| crystal | system | method | remark | ¹⁹³Ir isotropic hyperfine coupling constant A_iso [MHz] |
|---|---|---|---|---|
| 2H-AlN | Ir(Al), charge -1, spin 3/2, about C3v symmetry, nucleus: Ir with 4 N at 2.10 to 2.14 Å, part of the defect and with the most spin | HSE06 | transition-metal guests' couplings missed their lab check; much of the isotropic part may be the PAW potential's error; the PAW potential made test molecules' isotropic parts too large; the orbital term is left out, and may be large; the isotropic part lacks core polarization; in a test radical the isotropic part was over 25% off the all-electron value | -59.1 |